Computed values

formula	functional	energy change on segregation from the bulk [eV]	n-SBH change [eV]
sulfur incorporated interstitially in an amorphous Hf0.50Si0.50 film contacting Si (site 3 of sample 4, with 1 hafnium and 5 silicon neighbors)	r²SCAN (our DFT code, on VASP's structure, k points: 4, spin orbit: False)	-2.97	-0.092
boron dopant replacing silicon at site 1 of atomic plane 4 (coordinated by 4 Si) at the interface between silicon and amorphous Ti0.50Si0.50, wide sample 1	HSE06 (our DFT code, unrelaxed)	-0.97	0.344